tantalum niobium nitride (TaNbN) [P$\bar{3}$m1, No. 164], $\mathrm{H_{i}}^{0}$ center, 24-atom cell, from the pure elements / DFT-PBEsol / defect formation energy 0.0 eV
bismuth vanadium oxide (BiVO$_4$) [C2, No. 5], $\mathrm{Sb_{Bi}}$ center, 1 in 4 / DFT-HSE06 / lattice constant a 7.936 Å / lattice constant b 5.802 Å / lattice constant c 5.330 Å / mean distance from the doped site to its 4 nearest neighbours 2.094 Å / change in volume per atom 2.170 %